Simulation summary

[B2GP-PLYP-D3(BJ)//ωB97X-D3(BJ)] gas-phase dissociative ionization e⁻ + Mo(CO)5(SMe2) → Mo(CO)5 + Me2S⁺ + 2 e⁻ (remark: not checked against measurements): thermochemical threshold energy at 0 K = 10.11 eV
[ωB97M-V/SMD//B3LYP-D4] the aqueous cleavage of the Si-N bond of SiF3-N(CH3)SiH3 (a cluster model of SiCN) by HF2⁻, 3 further explicit waters, etchant at 1 mol/L, associative path (remark: this method missed its lab check): Gibbs energy of the third intermediate relative to the separated reactants (adduct, 25 °C) = -60.0 kJ/mol, Gibbs energy of the fourth transition state relative to the separated reactants (Si-N breaks and H transfer, 25 °C) = -35.2 kJ/mol, Gibbs energy of the product complex relative to the separated reactants (25 °C) = -64.4 kJ/mol
[r2SCAN + T-matrix and Boltzmann transport] 4H-CSi, Ru substituting for Si, polytype: 4H, site: Si (hexagonal), charge: +1, unpaired electrons: 1, defect conc.: 1E20/cm³, free-carrier scattering: not included (remark: this method missed its lab check on dopants that give free carriers; the defect's scattering is probably a little low; leaves out scattering by the defect's spin or reorientation; rough, as its electronic state depends on the k-points; sensitive to a small gap between the defect's levels): mean phonon-defect scattering rate from the force-constant change alone (2 THz) = 0.093 ns⁻¹, mean phonon-defect scattering rate from the force-constant change alone (3 THz) = 0.49 ns⁻¹, mean phonon-defect scattering rate from the force-constant change alone (4 THz) = 1.6 ns⁻¹, mean phonon-defect scattering rate from the force-constant change alone (6 THz) = 19 ns⁻¹, mean phonon-defect scattering rate from the force-constant change alone (8 THz) = 110 ns⁻¹, mean phonon-defect scattering rate from the force-constant change alone (12 THz) = 63 ns⁻¹
[r2SCAN-D4//ωB97X-D3(BJ)] reactant complex of the gas-phase protolysis MoCp2Cl2 + CH3OH → Mo(CH3O)Cp2Cl + HCl, 2S+1 = 1 (remark: not checked against measurements): enthalpy at 298 K relative to the separated reactants = -40.1 kJ/mol
[HSE06 hybrid DFT] polar o-ZrO₂ co-doped with cation-site Y (6.25%) and anion-site Cl (3.12%), no applied stress, one SQS realization with cell contents Zr₃₀Y₂O₆₂Cl₂ (remark: not checked against measurements): Hill bulk modulus = 182 GPa, Hill shear modulus = 98 GPa
[TASK] vacant O site with 2 N occupying 2 adjacent O sites, near the amorphous HfO₂/amorphous In₂O₃ interface, distance from interface 1 into the amorphous HfO₂: 2.0 Å (remark: one site in one model; shallow levels aren't counted; the defect moves or rebonds away from this site; a nearby site is lower; a lower state of another sort isn't counted; includes a wider rearrangement of the stack; a more oxidized form may be more stable): stable charge with the Fermi level at the VBM of amorphous In2O3 = 6 e
[transition-state theory on PBEsol] single Cr adatom at an A step (with a square microfacet) of Pt(111) (remark: the same calculation in r2SCAN+rVV10 missed its lab check on barriers; the prefactor is assumed, and may be tenfold off): rate per path of descending the step by exchange (25 °C) = 6.9e+08 s⁻¹, rate per path of descending the step by exchange (100 °C) = 3.6e+09 s⁻¹, rate per path of descending the step by exchange (250 °C) = 2.4e+10 s⁻¹, rate per path of descending the step by exchange (400 °C) = 6.8e+10 s⁻¹
[PBEsol on r2SCAN geometries] NbSi₂ (space group P6₂22), neutral Nb vacancy, chemical potentials bounded by the elemental phases or spontaneous vacancy formation, competing compounds not considered (remark: not checked against measurements): formation energy (Nb-rich) = 3.84 eV, formation energy (Si-rich) = 1.87 eV
[GGA-PBEsol] monoclinic (P21/c) Hf0.5Zr0.5O2 with Sr on 6.25% of the cation sites and Nb on 12.5% of the cation sites, stress-free, one quasi-random Hf13Zr13Nb4Sr2O64 cell: mean static permittivity (at fixed strain) = 21.4, lowest principal static permittivity (at fixed strain) = 17.0, middle principal static permittivity (at fixed strain) = 22.7, highest principal static permittivity (at fixed strain) = 24.5
[PBEsol with a finer k-mesh on r2SCAN+rVV10 geometries] a shorted capacitor of polar (Pca21) HfO2 (001) between LaO-ended LaNiO3(001) electrodes, 8 cation planes thick, cubic perovskite LaNiO3 strained to fit the film, abrupt single-domain model, polarization counted from cubic fluorite (remark: the same calculation in r2SCAN+rVV10 missed its lab check; the electrode is strained by up to 6.6%; an electrode reconstructed; includes any change in the interface's bonding): change in the electron barrier on polarization switching (pointing away from the electrode minus toward it) = 0.31 eV
[r2SCAN meta-GGA] MoP (space group P-6m2), Ge substituting for P, chemical potentials bounded by the elemental phases or spontaneous vacancy formation, competing compounds not considered (remark: not checked against measurements): solution energy (Mo-rich, Ge from bulk Ge) = -0.07 eV, solution energy (P-rich, Ge from bulk Ge) = 1.34 eV
[r2SCAN+rVV10//rev-vdW-DF2] the reaction Ir(C2H4)2(acac)* → Ir(CH3C(O)CC(CH3)O)(C2H4)2* + H* on Ir(111) precovered with 7.4 Si per nm², 1.61 nm² cell, acac: acetylacetonate (remark: the same calculation in rev-vdW-DF2 missed its lab check on clean surfaces' barriers; the clean surface's value is doubtful): energy of the transition state less that on the clean surface, both relative to the gas = -0.11 eV